First-principles data

With HSE06 hybrid DFT, we obtain for the (010) surface plane of ordered In0.5Ga0.5P in Cm, No. 8 (t_film = 4.0 Å) a surface formation energy of 0.57 J/m2.